Task: estimate the r2SCAN molecular dynamics result for the recoil ejection of HfBr from the surface of hydroxylated monoclinic HfO2(001), with 7.6 bridging OH per nm², then modified (OH replaced by Br: 3.8 per nm²) (kick along the outward normal to the entire HfBr group with the ligands it shares with neighbours, 5 Hf–O and 1 Br–Hf surface bonds, Hf 2.60 Å beneath the top atom, cell area 1.06 nm², 0 K) (remark: not checked against measurements; may be off, as the trajectory didn't conserve energy well).
Answer: estimated outward translational kinetic energy of emitted HfBrO(OH) far from the surface, given a recoil of 11.91 eV 0.03 eV